Calculated properties

We ran rev-vdW-DF2 on r2SCAN+rVV10 geometries on Cu adatom on a free-standing 1T-HfS2 monolayer containing a single top-layer S vacancy (remark: not checked against measurements) and found that its barrier to pass through the sheet from where it lands (from above) is 1.60 eV and its barrier to pass through the sheet from where it lands (from below) is 0.60 eV. When 180° domain wall on (010) in ferroelectric orthorhombic Pca2_1 HfO2 with La substituted for Hf at the wall (defect at (0, 0, 0) of the nonpolar prototype cell, charge state -1, one per 53 Å² of a wall that preserves the tetragonal pattern and polar-layer registry and moves with each O staying in its cation tetrahedron) is calculated with HSE06 on r2SCAN+rVV10 geometries (remark: not checked against measurements; uncorrected for its images' field, which can attract the wall), the barrier for the wall to step through the defect (easier direction) is 0.046 eV, the barrier for the wall to step through the defect (harder direction) is 0.390 eV, the highest overall climb for the wall to pass the defect (easier direction) is 0.472 eV and the highest overall climb for the wall to pass the defect (harder direction) is 0.587 eV. When the gas-phase ion-pair formation e⁻ + HfCl → Hf⁺ + Cl⁻ + e⁻ is calculated with CCSD(T)//ωB97X-D3(BJ) (remark: not checked against measurements; includes a large, rough spin-orbit shift; an atom's spin-orbit lowering may be too small), the thermochemical threshold energy at 0 K is 8.02 eV. When Cl adsorbed on clean InP(110), coverage 5.4 nm⁻² (1.47 nm^2 surface supercell) is calculated with r2SCAN+rVV10 (remark: a rebuilt layer, which a real surface needn't reach), the mean Bader charge (added Cl bonded to 1 In) is -0.58 e and the mean Cl-In bond length (added Cl bonded to 1 In) is 2.344 Å. When a 2-atom Mo cluster on hydroxylated α-Al2O3(0001), with 15.3 bridging OH per nm² (unreacted with the surface) is calculated with HSE06+D3(BJ)//r2SCAN+rVV10 (remark: the same calculation in r2SCAN+rVV10 missed its lab check; the flat form isn't level), the energy of the heaped or upright form less the flat-lying form is -0.24 eV. When a surface Mo atom (bonded to 10 Mo, and to C of the adsorbate; level with the adsorbate-free surface's top heavy atom; one of 2 alike) beside intact adsorbed pyridine on clean Mo(110) surface (adsorption density 0.89 nm⁻²) is calculated with PBEsol ΔSCF on r2SCAN+rVV10 geometries (remark: its lab check passed, but had no case like this), the core-level Mo 3d5/2 binding energy (from the Fermi level, calibrated to one measured line) is 227.67 eV and the core-level Mo 3d5/2 binding-energy shift (relative to the substrate's own line) is -0.22 eV. When 4-atom W cluster on the Ti(0001) surface (most favorable adsorption geometry found, cluster unreacted with the surface) is calculated with RPBE (remark: the same calculation in r2SCAN+rVV10 missed its lab check; the slab's magnetism may be an artefact), the binding energy per atom against isolated adatoms (positive if bound) is 0.90 eV, the energy per atom relative to the bulk metal is 1.35 eV, the binding energy per atom against free atoms (positive if bound) is 6.30 eV and the energy to split into adsorbed clusters of 2 and 2 atoms is 1.80 eV. We ran HISS on the vacancy-Sn pair (VO–SnHf) in m-hafnium oxide (3-coordinate O site, mean O–Hf bond length 2.08 Å, spin-only moments 0 μB (charge +2) and 1 μB (charge +1), charge +2 in a higher-lying local minimum) (remark: one charge is never the lowest (negative U); from an extrapolated curve; such barriers missed their lab check, and real ones can be far lower) and found that its classical capture barrier from the configuration-coordinate curves (electron capture at charge +2) is 0.28 eV. We ran scalar-relativistic PBE0 on the isolated neutral Te–Pt diatomic system (lowest state found, impact parameter b = 0, vs. E_cm) (remark: not checked against measurements; lacks spin-orbit coupling, which matters here) and found that its distance of closest approach (at 1 eV) is 1.892 Å, its distance of closest approach (at 3 eV) is 1.834 Å, its distance of closest approach (at 10 eV) is 1.699 Å, its distance of closest approach (at 30 eV) is 1.514 Å and its distance of closest approach (at 100 eV) is 1.266 Å. We ran r2SCAN+rVV10 on a freestanding (111)-oriented ZrO2 thin film 5 cation layers thick, cut from the ferroelectric orthorhombic Pca2_1 phase (polar axis c, with 1 × (O²⁻ added on the positive face and O²⁻ taken off on the negative face) per 46 Å² cell) (remark: not checked against measurements) and found that its spacing between cation layers 1 and 2 (counted from the polarization's positive face) is 2.944 Å, its spacing between cation layers 2 and 3 (counted from the polarization's positive face) is 2.908 Å, its spacing between cation layers 3 and 4 (counted from the polarization's positive face) is 2.931 Å and its spacing between cation layers 4 and 5 (counted from the polarization's positive face) is 2.947 Å. When the reaction O-H* + Hf(NMe2)4 → O-Hf(NMe2)3* + HNMe2 (Hf(NMe2)4 = tetrakis(dimethylamido)hafnium) at a full inhibitor layer of aniline (bound by aniline + OH* → C6H6N* + H2O; 4.2 per nm²) on Cu2O(100) with bridging OH at an areal density of 5.6/nm², standing in for copper's native oxide (supercell area 1.43 nm², p_gas = 10 Pa) is calculated with transition-state theory on optB88-vdW//r2SCAN+rVV10 (remark: not checked against measurements; from a constrained structure, not a true saddle; with estimated vibrations), the log10 of the rate constant of the reaction from the adsorbed state in s⁻¹ (250 °C) is -35.8. We ran r2SCAN+rVV10 on the reaction Si-H* + MoO2Cl2 → Si-(MoO2Cl2·H)* on Si(100)-2×1:H, with a single H on every dimer atom (simulation cell cross-section 1.18 nm²) (remark: this method missed its lab check on barriers; a lower, reacted state exists) and found that its activation barrier (from the adsorbed state) is 0.69 eV. We ran scalar-relativistic r2SCAN on the isolated neutral I–Pt diatomic system (lowest state found, V(r)/(Z_1Z_2e²/4πε_0r)) (remark: not checked against measurements; lacks spin-orbit coupling, which matters here) and found that its screening function (2 Å apart) is -1.84e-05 and its screening function (2.2 Å apart) is -9.86e-05. We ran HSE06 hybrid DFT on SrAu2In2 (space group Pnma, No. 62) (r2SCAN-relaxed structure, b < a < c) and found that its ballistic conductance per area (across the (111) plane) is 0.419 ×10¹⁵ S/m². When gaseous FeCl(CO)4 (name: tetracarbonylchloroiron) is calculated with ωB97M-V//ωB97X-D3(BJ), the Fe 3d share of the extra electron's orbital in the relaxed anion is 59 %, the C 2p share of the extra electron's orbital in the relaxed anion is 18 %, the O 2p share of the extra electron's orbital in the relaxed anion is 12 %, the C 2s share of the extra electron's orbital in the relaxed anion is 4 % and the root-mean-square radius of the extra electron's orbital in the relaxed anion is 1.6 Å. We ran ωB97M-V//ωB97X-D3(BJ) on gaseous AlMeI2 (name: diiodo(methyl)aluminium) (remark: not checked against measurements) and found that its adiabatic electron affinity is 1.12 eV and its anion vertical detachment energy is 2.08 eV. When the reaction RhF6(g) + 4 [Al(CH3)2Cl]2(g) + 9/2 H2(g) → RhAl(s) + 4 Al(CH3)Cl2(g) + 3 Al(CH3)F2(g) + 9 CH4(g) is calculated with r2SCAN+rVV10//rev-vdW-DF2 (remark: this method missed its lab check, putting depositions too far uphill), the electronic reaction energy is -17.93 eV, the reaction free energy with each gas at 1 bar (200 °C) is -21.97 eV, the reaction free energy with each gas at 1 bar (300 °C) is -22.89 eV and the reaction free energy with each gas at 1 bar (400 °C) is -23.78 eV. When tricarbonyl(trimethylenemethane)ruthenium adsorbed on a full inhibitor layer of 3-hexyne (bound by hexyne → C6H9* + H*; 2.6 per nm²) on pristine C54-TiSi2(001) (simulation cell cross-section 1.57 nm²) is calculated with optB88-vdW//r2SCAN+rVV10 (remark: not checked against measurements; the slab has a lower form), the molecular adsorption energy (negative if bound) is -0.53 eV. When the gas-phase dissociation C2F3I⁻ → C2F3 + I⁻ (parent molecule: trifluoroiodoethylene) is calculated with ωB97M-V//ωB97X-D3(BJ) (remark: not checked against measurements), the dissociation energy at 0 K is 0.92 eV. We ran HSE06 on r2SCAN geometries on an In atom (bonded to 5 O; 3.67 Å from the defect) at an O vacancy holding two H (charge +2; as one H on metal and a hydroxyl; the missing O was bonded to 4 In; nearest metals In at 2.1 Å, In at 2.2 Å, In at 2.3 Å, In at 2.7 Å and In at 3.6 Å) in a-InGaZnO (In:Ga:Zn = 4:1:1) (remark: such values missed their lab check, which had only other elements; a learned potential made the glass; includes a lasting rearrangement of the glass) and found that its quadrupole coupling C_Q of ¹¹⁵In is -196 MHz. When NiAs-type nickel antimonide is calculated with r2SCAN + Boltzmann transport with electron-phonon scattering (remark: this method missed its lab check on Hall coefficients for a constant mean free path), the ordinary weak-field Hall coefficient at 295 K (negative if electron-like) (field along a) is 0.248 ×10⁻¹⁰ m³/C, the ordinary weak-field Hall coefficient at 295 K (negative if electron-like) (field along c) is -1.55 ×10⁻¹⁰ m³/C, the ordinary weak-field Hall coefficient at 295 K (negative if electron-like) (averaged over directions) is -0.353 ×10⁻¹⁰ m³/C and the phonon-limited Hall mobility at 295 K (from the means over directions) is 4.3 cm²/(V s). When the reaction MoO2Br2 → MoO2Br* + Br* on OH-terminated amorphous Ta2O5 (4.7 OH nm⁻²) (simulation cell cross-section 1.27 nm²) is calculated with ωB97M-V//r2SCAN+rVV10 (remark: not checked against measurements; one patch of a glass that a learned potential made; other bonds change too; the slab has a lower form), the reaction energy (from the separated reactants to the adsorbed products, with the surface annealed) is -2.03 eV. When an H2O impurity (one molecule, intact or as two OH) in amorphous 10:1:1 In-Ga-Zn oxide (mean over sites beside voids, Fermi level at the conduction band minimum, against water vapour) is calculated with HSE06 hybrid DFT (remark: a learned potential made the glass; not checked against measurements, and a related check on crystals missed; without dispersion), the formation energy (charge 0, as two hydroxyls) is -1.20 eV and the formation energy (charge 0, as a whole molecule) is -0.48 eV. We ran optB86b-vdW on r2SCAN geometries on vacancy-mediated Pd diffusion in TiN (titanium nitride) (space group Fm-3m, No. 225) (N-site substitutional–vacancy pair, vacancy also on the N site) (remark: the same calculation in r2SCAN missed its lab check) and found that its activation energy of diffusion at a fixed vacancy concentration is 3.48 eV. We ran DFT (PBEsol) on a random distribution of nitrogen vacancies in Mo2N (dimolybdenum nitride) (space group I41/amd, No. 141) (6.2 defects per 100 lattice sites, i.e. 19% of the N sublattice) (remark: the perfect host distorts too; even the perfect host changes shape in PBEsol, so it may not keep this structure) and found that its typical distance from N to the nearest N is 2.83 Å, its typical distance from N to the nearest Mo is 2.08 Å and its typical distance from Mo to the nearest Mo is 2.71 Å. When the gas-phase dissociative ionization e⁻ + W(CO)3(N2) → W(CO)2(N2)⁺ + CO + 2 e⁻ is calculated with r2SCAN-D4//ωB97X-D3(BJ) (remark: not checked against measurements), the thermochemical threshold energy at 0 K is 10.60 eV. We ran CCSD(T)//ωB97X-D3(BJ) on gaseous Pd(OH) (name: hydroxopalladium) (remark: not checked against measurements) and found that its vertical ionization energy is 9.10 eV, its adiabatic ionization energy is 9.01 eV, its vertical electron affinity is 1.47 eV, its adiabatic electron affinity is 1.50 eV and its anion vertical detachment energy is 1.54 eV. We ran PBEsol on HSE06 geometries on a Si vacancy (charge -1; spin moment 1 μB; 4.5 Å into the Si0.75Ge0.25 from the interface; nearest its centre are Si at 2.0 Å, Ge at 2.0 Å and Si at 2.3 Å) in a stack of SiO2 on Si0.75Ge0.25(110) strained to Si (remark: atoms' shifts narrowly missed their lab check; one small model of the interface) and found that its initial-state Si 2p binding-energy shift caused by the defect (one atom 3.8 Å from the defect's centre, the 3rd highest in value of 3 sorts there) is -0.43 eV, its initial-state Si 2p binding-energy shift caused by the defect (one atom 3.8 Å from the defect's centre, the 2nd highest in value of 3 sorts there) is -0.27 eV, its initial-state Si 2p binding-energy shift caused by the defect (one atom 3.8 Å from the defect's centre, the highest in value of 3 sorts there) is -0.19 eV, its initial-state Ge 2p binding-energy shift caused by the defect (one atom 3.8 Å from the defect's centre) is -0.25 eV, its initial-state Si 2p binding-energy shift caused by the defect (one atom 3.9 Å from the defect's centre, the 3rd highest in value of 3 sorts there) is -0.59 eV and its initial-state Si 2p binding-energy shift caused by the defect (one atom 3.9 Å from the defect's centre, the 2nd highest in value of 3 sorts there) is -0.41 eV. When the reaction SiCl* + H* → HCl* + Si* on Ru(0001) is calculated with r2SCAN+rVV10//rev-vdW-DF2 (remark: not checked against measurements), the reaction energy (each species adsorbed separately) is 1.76 eV. When Rh (rhodium) (space group Fm-3m, No. 225) (stretched along [100] with all other stress components relaxed to a constant 8 GPa hydrostatic pressure, stress and strain in excess of their hydrostatic values) is calculated with RPBE (remark: past the first instability in r2SCAN), the true tensile stress (at 27.5% tensile strain) is 37.9 GPa, the true tensile stress (at 30% tensile strain) is 38.4 GPa, the true tensile stress (at 32.5% tensile strain) is 38.6 GPa, the true tensile stress (at 35% tensile strain) is 38.5 GPa, the true tensile stress (at 37.5% tensile strain) is 38.1 GPa and the true tensile stress (at 40% tensile strain) is 37.5 GPa. We ran r2SCAN+rVV10 on rescaled rev-vdW-DF2 geometries on outward diffusion of B at the Ru/Si-terminated CsCl-type RuSi(110) surface (1.4 B nm⁻², initial state: lowest-energy site 2.15–4.3 Å deep, final state: lowest-energy site ≤ 2.15 Å deep) (remark: not checked against measurements) and found that its overall barrier (without zero-point energy) is 2.43 eV. We ran DFT (PBEsol) on Zn grain-boundary diffusion in fcc Cu along the Σ5 (210)[001] symmetric tilt boundary (remark: the same calculation in r2SCAN missed its lab check) and found that its activation energy including any defect formation (along [1-20]) is 0.84 eV.